Calculated properties

Q: What does DD-PBE0 give for a substitutional fluorine impurity (F_O) in amorphous In-Ga-Zn-O of composition In:Ga:Zn = 2:1:1 (O site with bonds to Ga (1.83, 1.88 Å) and In (2.12 Å) before defect formation, εF at the CBM, μ = ½E(F2) and ½E(O2)) (remark: a learned potential made the glass; not checked against measurements; one site in one model)?
A: The E_f (q = +1) is -0.01 eV.

Q: What does HISS give for a missing C atom near the SiO2/4H-SiC(1-100) interface (0.2 Å into the 4H-SiC from interface 1, at a site bonded to 1 O + 3 Si, Fermi level at the VBM of 4H-SiC, against graphite) (remark: one site in one model; the defect moves or rebonds away from this site; not checked against measurements)?
A: The E_f (q = +2) is -3.82 eV.

Q: What does RPBE//rev-vdW-DF2 give for the NH2NH adsorbate on Rh(211) precovered with acetylacetonate (acac) at an areal density of 1.7 nm⁻² (1.78 nm² cell, acac: acetylacetonate) (remark: the same calculation in rev-vdW-DF2 missed its lab check on clean surfaces)?
A: The E_f (vs. NH3(g), H2(g)) is 1.57 eV.

Task: estimate the HSE06 result for an O vacancy near the interface of SiO2 on relaxed Si0.5Ge0.5(001) (0.0 Å into the amorphous SiO2 from interface 1, at a site bonded to 2 Si, Fermi level at the VBM of Si0.5Ge0.5, against O2 molecules) (remark: one site in one model; not checked against measurements).
Answer: E_f (q = 0) 4.56 eV, E_f (q = -1) 7.93 eV and E_f (q = -2) 9.12 eV

Q: What does HISS give for an O vacancy near the amorphous-Al2O3/bixbyite-In2O3(001) interface (0.0 Å into the amorphous Al2O3 from interface 2, at a site bonded to 2 Al + 2 In, Fermi level at the VBM of bixbyite In2O3, against O2 molecules) (remark: one site in one model; includes a wider rearrangement of the stack; not converged with the cell's size; a lower structure may be missing; not checked against measurements)?
A: The E_f (q = +2) is -1.63 eV.

Q: What does RPBE//rev-vdW-DF2 give for CH3C(O)CC(CH3)O adsorbed on Mo(110) already carrying 11.4 O adatoms per square nanometre (slab cell with a surface area of 1.75 nm²) (remark: the same calculation in rev-vdW-DF2 missed its lab check on clean surfaces; the layer has a lower arrangement that the search missed)?
A: The ΔEf (vs. CH4(g), H2O(g), H2(g)) is 6.39 eV.

Q: What does r2SCAN give for O at an interstitial site in low-density amorphous InGaZnO4, ρ = 5.53 g cm⁻³ (at a site where it rests at charge 0 as a peroxide ion, with O bonded to Zn at 2.00 Å, In at 2.16 Å, and O bonded to Zn at 2.06 Å, Zn at 2.11 Å, In at 2.28 Å, Fermi level at the conduction band minimum, against ½O2) (remark: a learned potential made the glass; not checked against measurements, and a related check on crystals missed; one site in one model)?
A: The E_f (q = 0) is 0.64 eV.

Task: estimate the HSE06 (relaxed in HSE06) result for F on O's site in amorphous In-Ga oxide (In:Ga = 3:1) (at an O site originally bonded to Ga at 1.85 Å, In at 2.17 Å, In at 2.31 Å, In at 2.32 Å, Fermi level at the conduction band minimum, against ½F2 and ½O2) (remark: a learned potential made the glass; not checked against measurements; one site in one model).
Answer: E_f (q = +1) -0.76 eV

Task: estimate the optB88-vdW//rev-vdW-DF2 result for SiH2CH3 on the Ni/Si-terminated NiSi(010) surface (b < a < c setting) (remark: the same calculation in rev-vdW-DF2 missed its lab check; a bond is so stretched that an adsorbate may be little more than its pieces; some starts fell apart, so it may be short-lived).
Answer: ΔEf (vs. CH4(g), SiH4(g), H2(g)) -0.74 eV

Q: What does rev-vdW-DF2 give for HfCp2(NH)Cl adsorbed on Hf/N-terminated HfN(100) (remark: this method missed its lab check)?
A: The formation energy with Hf(s), CH4(g), HCl(g), NH3(g) and H2(g) as reference species is 5.23 eV.

Q: What does r2SCAN give for interstitial H near the interface of pseudomorphic Si on Si0.75Ge0.25(001) (2.7 Å into the Si0.75Ge0.25 from interface 1, bonded to 2 Si at charge +1, bonded to 1 Si at charge -1, Fermi level at the VBM of Si0.75Ge0.25, against H2 molecules) (remark: one site in one model; not checked against measurements)?
A: The E_f (q = +1) is 1.21 eV, the E_f (q = 0) is 1.64 eV and the E_f (q = -1) is 1.95 eV.

Q: What does HSE06 (relaxed in HSE06) give for amorphous indium tantalum oxide (In:Ta = 5:1 in atomic ratio) with interstitial hydrogen (site-averaged, EF at the CBM, relative to ½H2) (remark: a learned potential made the glass; not checked against measurements; single trapped electrons weren't searched, and may be lower in hybrids)?
A: The formation energy in charge state -1 (hydride configurations only for charge -1) is 1.01 eV.

Q: What does RPBE//rev-vdW-DF2 give for Al(iPr-amd) adsorbed on Al/Cu-terminated θ-CuAl2(101) (iPr-amd: N,N'-diisopropylacetamidinate) (remark: the same calculation in rev-vdW-DF2 missed its lab check)?
A: The formation energy ΔEf with respect to solid aluminum and gaseous CH4, NH3 and H2 is 7.60 eV.

Q: What does HISS give for interstitial H in the Si2N2O/Si(001) interface region (0.4 Å into the amorphous Si2N2O from interface 2, bonded to 1 N at charge +1, bonded to 1 N at charge -1, Fermi level at the VBM of Si, against H2 molecules) (remark: one site in one model; not checked against measurements)?
A: The E_f (q = +1) is -1.46 eV.

Q: What does HSE06 give for Ga-vacancy defect near the interface of a pseudomorphically strained Al0.25Ga0.75N epilayer on GaN(0001) (1.6 Å into the GaN from interface 2, the N face, (000-1), of GaN against Al0.25Ga0.75N, at a site bonded to 4 N, Fermi level at the VBM of GaN, against α-Ga) (remark: one site in one model; a broken-symmetry spin state; a hybrid's energy for a metal is a doubtful reference; not checked against measurements)?
A: The E_f (q = +1) is 7.18 eV.

Q: What does optB88-vdW//rev-vdW-DF2 give for cyclo-C(CH2CH3)CH2CH2CH2CH2/CoSi2(110) (Co/Si termination) (remark: the same calculation in rev-vdW-DF2 missed its lab check)?
A: The E_f (vs. CH4(g), H2(g)) is 4.52 eV.

Q: What does r2SCAN+rVV10//rev-vdW-DF2 give for Si-terminated tetragonal WSi2(112) with 4.8 CH per nm² preadsorbed plus adsorbed atomic H (slab cell with a surface area of 1.24 nm²) (remark: the same calculation in rev-vdW-DF2 missed its lab check on clean surfaces; the surface itself rearranges)?
A: The formation energy relative to H2(g) is -0.81 eV and the shift in adsorption energy vs. the clean surface (positive if weaker) is -0.12 eV.

Q: What does HISS give for interstitial H near the interface of HfO2 on GaN(0001) (1.2 Å into the GaN from interface 1, the Ga face, (0001), of GaN against HfO2, bonded to 1 N at charge +1, bonded to 1 Ga + 1 Hf at charge -1, Fermi level at the VBM of GaN, against H2 molecules) (remark: one site in one model; not checked against measurements)?
A: The E_f (q = +1) is -1.47 eV.

Q: What does RPBE//rev-vdW-DF2 give for CH2CHCH2-precovered Ir(111) (2.9 CH2CHCH2 per nm²) with adsorbed CHOH (slab cell with a surface area of 1.03 nm²) (remark: the same calculation in rev-vdW-DF2 missed its lab check on clean surfaces)?
A: The ΔEf (vs. CH4(g), H2O(g), H2(g)) is 2.26 eV and the shift in adsorption energy vs. the clean surface (positive if weaker) is 0.71 eV.

Task: estimate the RPBE//rev-vdW-DF2 result for RuF adsorbed on Ru/Si-terminated CsCl-type RuSi(110) precovered with 14.4 Ru per nm² (slab cell with a surface area of 0.97 nm²) (remark: the same calculation in rev-vdW-DF2 missed its lab check on clean surfaces; the surface itself rearranges; the program warned about an electronic state).
Answer: E_form (ref. Ru(s), HF(g), H2(g)) -0.98 eV and shift in adsorption energy vs. the clean surface (positive if weaker) -1.83 eV

Q: What does HISS give for interstitial O near the interface of amorphous HfO2 on amorphous InGa3Zn2O8 (1.0 Å into the amorphous InGa3Zn2O8 from interface 2, bonded to 1 Hf + 1 In + 2 O at charge +2, bonded to 2 Hf + 1 In at charge -2, Fermi level at the VBM of amorphous InGa3Zn2O8, against O2 molecules) (remark: one site in one model; the defect moves or rebonds away from this site; not checked against measurements)?
A: The E_f (q = -1) is 3.87 eV.

Q: What does HSE06 give for O interstitial in 1:1:2 (In:Ga:Zn) amorphous In-Ga-Zn oxide (at a site where it rests at charge 0 as a peroxide ion, with O bonded to Zn at 1.97 Å, In at 2.17 Å, and O bonded to Zn at 2.06 Å, Zn at 2.06 Å, Zn at 2.41 Å, Fermi level at the conduction band minimum, against ½O2) (remark: a learned potential made the glass; not checked against measurements, and a related check on crystals missed; one site in one model)?
A: The E_f (q = 0) is 0.84 eV and the E_f (q = -2) is -0.78 eV.

Task: estimate the r2SCAN+rVV10//rev-vdW-DF2 result for SiH3SiH2 adsorbed on Si-terminated TaSi2(10-12) precovered with 3.9 N(CH3)2 per nm² (1.53 nm² cell) (remark: the same calculation in rev-vdW-DF2 missed its lab check on clean surfaces; the surface itself rearranges; an adsorbed state may be short-lived).
Answer: E_f (vs. SiH4(g), H2(g)) -1.02 eV and shift in adsorption energy vs. the clean surface (positive if weaker) 0.55 eV

Task: estimate the HISS result for Ge on Si's site near the interface of HfO2/SiO2 on Si(001) (0.7 Å into the amorphous SiO2 from interface 2, the first interface of SiO2 with HfO2, at a site bonded to 4 O, Fermi level at the VBM of Si, against Ge and Si) (remark: one site in one model; includes a wider rearrangement of the stack; not converged with the cell's size; not checked against measurements).
Answer: E_f (q = -1) 4.96 eV and E_f (q = -2) 4.73 eV